First-principles data

When AlAgK₂As₂ (space group Ibam) is calculated with r2SCAN+rVV10, the computed direct gap E<sub>g</sub>^dir is 1.19 eV. When ordered Ba<sub>0.25</sub>Sr<sub>0.75</sub>Ag (space group Im-3m) is calculated with r2SCAN, the mean Bader atomic volume of barium is 28.7 Å3, the mean Bader atomic volume of strontium is 21.8 Å3 and the mean Bader atomic volume of silver is 37.7 Å3. When Sc<sub>2</sub>Ni<sub>2</sub>Zn (space group Immm) is calculated with r2SCAN, the hyperbolic window width is 0.00 eV and the average imaginary part of the interband relative permittivity (800–2500 nm) is 33. When LiPuCl5 (space group C2/c) is calculated with r2SCAN+rVV10, the Pu local moment is 3.86 μB. We ran r2SCAN on Sr<sub>6</sub>In<sub>2</sub>N (space group Fm-3m) and found that its ω<sub>p</sub> is 2.72 eV, its RMS Fermi velocity is 4.21 ×10⁵ m/s, its resistivity–mean free path product (ρλ) is 30.8 ×10⁻¹⁶ Ω m² and its current spin polarization is -45 %. When BaPt<sub>4</sub>Ga<sub>6</sub> (space group P-6m2) is calculated with r2SCAN, the mean Bader atomic volume of barium is 23.1 Å3, the mean Bader atomic volume of platinum is 22.4 Å3 and the mean Bader atomic volume of gallium is 13.9 Å3. When CaIn<sub>3</sub> (space group I4/mmm) is calculated with r2SCAN, the bare conduction-electron plasma energy E<sub>p</sub> is 7.00 eV, the smallest principal value of unscreened ħω_p is 6.62 eV, the energy of the lowest-lying plasmon is 11.26 eV, the −Re(ε)/Im(ε) at a wavelength of 633 nm is 1.3, the absorptance averaged over the solar spectrum in the opaque limit is 21 % and the luminous transmittance T<sub>lum</sub> for a 10 nm thin film is 21 %. When V<sub>2</sub>Co<sub>3</sub>Ir<sub>3</sub> (space group Pmmm) is calculated with r2SCAN, the bulk elastic modulus is 244 GPa. When NiTaO<sub>4</sub> (space group I4<sub>1</sub>md) is calculated with r2SCAN+U, the band gap pressure coefficient is 17.4 meV/GPa, the computed dE_g/d ln V is -3.29 eV, the computed derivative of the smallest direct gap with respect to ln V is -3.61 eV, the logarithmic derivative of the magnetic moment with respect to volume is 1.63 and the bulk modulus −V(∂P/∂V) is 189 GPa. When Y<sub>4</sub>AsTe<sub>2</sub>Se (space group P2/m) is calculated with r2SCAN+rVV10, the reflectivity (450 nm) is 21 %, the reflectivity (550 nm) is 22 %, the reflectivity (633 nm) is 29 % and the reflectivity (650 nm) is 34 %. When Ba3SrU2O9 (space group C2) is calculated with HSE06, the computed electronic band gap is 3.9 eV. We ran r2SCAN+rVV10 on CsLiTl2Cl8 (space group R32) and found that its electron DOS effective mass is 0.74 m_e, its N<sub>c</sub> at 300 K is 1.6e+19 cm⁻³, its energy of the next conduction band above the lowest one is 0.27 eV, its effective mass of holes is 2.8 m_e, its valence band DOS mass is 4.0 m_e and its VB effective density of states at 300 K is 2e+20 cm⁻³.